Simulation summary

Compound & System & Theory & Remark & Infrared intensity per cell of a single line as high as the gain peak [km/mol] \\
\hline
a-SiO$_{2}$ with 4.1 surface OH sites per nm² & gain peak (mostly the umbrella of CH3 bonded to Si) in the infrared difference spectrum (after less before, reacting groups only, field normal to the surface, 20 cm-1 line width) of the step O-H* + O-SiMe2(NMe2)* → (O)2SiMe2* + HNMe2 (earlier: SiMe2(NMe2)2 binds at O-H and loses NMe2 as HNMe2), 1.5 nm² cell & r2SCAN+rVV10 & not checked against measurements; one small patch, and a learned potential made the glass; the product may have lower forms & 9.0 \\
clean Si(001)-2×1 & gain peak (mostly the scissor of BH2 bonded to Ge) in the infrared difference spectrum (after less before, reacting groups only, field normal to the surface, 20 cm-1 line width) of the step BH3(g) → BH2* + H* (at neighbouring atoms of two dimers in one row (bare Si and bare Ge)), 2.4 nm² cell & r2SCAN+rVV10 & not checked against measurements; this method's intensities are noisy on Si and Ge, and weak ones by twofold or more; the product may have lower forms & 17 \\